Calculated properties

DFT-PBE run on Ni2Bi3Sb (P21) finished: calculated lowest unoccupied minus highest occupied band energy on the Brillouin-zone sampling grid (can exceed the band gap, 0 if smaller than 0.1 eV) = 0.00 eV
DFT-PBE run on TmFe6Al6 (Immm, #71) (remark: 4f levels left out) finished: calculated lowest unoccupied minus highest occupied band energy on the Brillouin-zone sampling grid (can exceed the band gap, 0 if smaller than 0.1 eV) = 0.00 eV
PBE+U run on EuIr4Al8 (I4/mmm, #139) finished: calculated lowest unoccupied minus highest occupied band energy on the Brillouin-zone sampling grid (can exceed the band gap, 0 if smaller than 0.1 eV) = 0.00 eV
DFT-r2SCAN run on NaV11O17 (Cm) finished: calculated lowest unoccupied minus highest occupied band energy on the Brillouin-zone sampling grid (can exceed the band gap, 0 if smaller than 0.1 eV) = 0.10 eV
PBE+U run on CaCoCO4 (Ccc2, #37) finished: calculated lowest unoccupied minus highest occupied band energy on the Brillouin-zone sampling grid (can exceed the band gap, 0 if smaller than 0.1 eV) = 2.45 eV
DFT-PBE run on Lu6Fe7Cu16 (Fm-3m, #225) finished: calculated lowest unoccupied minus highest occupied band energy on the Brillouin-zone sampling grid (can exceed the band gap, 0 if smaller than 0.1 eV) = 0.00 eV
DFT-r2SCAN run on Cd6MnO8 (Fm-3m, #225) finished: calculated lowest unoccupied minus highest occupied band energy on the Brillouin-zone sampling grid (can exceed the band gap, 0 if smaller than 0.1 eV) = 0.63 eV
DFT-PBE run on Zr5CrSb2 (I4/mcm) finished: calculated lowest unoccupied minus highest occupied band energy on the Brillouin-zone sampling grid (can exceed the band gap, 0 if smaller than 0.1 eV) = 0.00 eV
PBE+U run on SrMnGaF7 (C2) finished: calculated lowest unoccupied minus highest occupied band energy on the Brillouin-zone sampling grid (can exceed the band gap, 0 if smaller than 0.1 eV) = 3.38 eV
DFT-r2SCAN run on NaYNi2F8 (I422, #97) finished: calculated lowest unoccupied minus highest occupied band energy on the Brillouin-zone sampling grid (can exceed the band gap, 0 if smaller than 0.1 eV) = 2.30 eV
PBE+U run on KVTeO4 (P63, #173) finished: calculated lowest unoccupied minus highest occupied band energy on the Brillouin-zone sampling grid (can exceed the band gap, 0 if smaller than 0.1 eV) = 1.66 eV
PBE+U run on Na2Co2Si2O7 (Ama2) finished: calculated lowest unoccupied minus highest occupied band energy on the Brillouin-zone sampling grid (can exceed the band gap, 0 if smaller than 0.1 eV) = 2.95 eV
PBE+U run on MnHfO3 (Pnma, #62) finished: calculated lowest unoccupied minus highest occupied band energy on the Brillouin-zone sampling grid (can exceed the band gap, 0 if smaller than 0.1 eV) = 3.47 eV
PBE+U run on VRhO3 (R3c, #161) finished: calculated lowest unoccupied minus highest occupied band energy on the Brillouin-zone sampling grid (can exceed the band gap, 0 if smaller than 0.1 eV) = 1.04 eV
DFT-r2SCAN run on KSc2CrF10 (Pmma) finished: calculated lowest unoccupied minus highest occupied band energy on the Brillouin-zone sampling grid (can exceed the band gap, 0 if smaller than 0.1 eV) = 2.73 eV
DFT-r2SCAN run on NaCo2SbO4 (P4/nmm, #129) finished: calculated lowest unoccupied minus highest occupied band energy on the Brillouin-zone sampling grid (can exceed the band gap, 0 if smaller than 0.1 eV) = 1.20 eV
PBE+U run on RbK2Ni3F9 (P63/mmc) finished: calculated lowest unoccupied minus highest occupied band energy on the Brillouin-zone sampling grid (can exceed the band gap, 0 if smaller than 0.1 eV) = 5.75 eV
DFT-r2SCAN run on CrAsO4F (Pnma, #62) finished: calculated lowest unoccupied minus highest occupied band energy on the Brillouin-zone sampling grid (can exceed the band gap, 0 if smaller than 0.1 eV) = 0.21 eV
PBE+U run on Gd5Au9Zn3Si4 (P-6) finished: calculated lowest unoccupied minus highest occupied band energy on the Brillouin-zone sampling grid (can exceed the band gap, 0 if smaller than 0.1 eV) = 0.00 eV
PBE+U run on RbKNiF4 (P4/mmm, #123) finished: calculated lowest unoccupied minus highest occupied band energy on the Brillouin-zone sampling grid (can exceed the band gap, 0 if smaller than 0.1 eV) = 5.57 eV
DFT-PBE run on Nd2Cr12AsP6 (Pm, #6) (remark: 4f levels left out) finished: calculated lowest unoccupied minus highest occupied band energy on the Brillouin-zone sampling grid (can exceed the band gap, 0 if smaller than 0.1 eV) = 0.00 eV
PBE+U run on RbK2NiF6 (I4/m) finished: calculated lowest unoccupied minus highest occupied band energy on the Brillouin-zone sampling grid (can exceed the band gap, 0 if smaller than 0.1 eV) = 2.37 eV
DFT-r2SCAN run on Na2CrI6O18 (P-1, #2) finished: calculated lowest unoccupied minus highest occupied band energy on the Brillouin-zone sampling grid (can exceed the band gap, 0 if smaller than 0.1 eV) = 0.52 eV
DFT-r2SCAN run on K2Cr4O9 (P42/m) finished: calculated lowest unoccupied minus highest occupied band energy on the Brillouin-zone sampling grid (can exceed the band gap, 0 if smaller than 0.1 eV) = 0.41 eV